formula, symmetry, functional, remark, result
Ba2CeNpO6, Fm-3m, r²SCAN, -, magnetisation 0.20 T
Ba2Ca3Pd2, C2/m, r²SCAN, -, net moment 0.00 μB per atom
P-3m1 Ge2Sb2Te5(0001) on R-3m GeSb2Te4(0001), -, r²SCAN+rVV10 with HSE06 band edges, this method missed its lab check, valence offset (film less substrate) -0.09 eV; conduction offset (film less substrate) 0.09 eV
LaFeBC, P4/nmm, r²SCAN + SOC, -, magnetic anisotropy constant 0.10 MJ/m³; magnetic anisotropy energy 0.037 meV per magnetic atom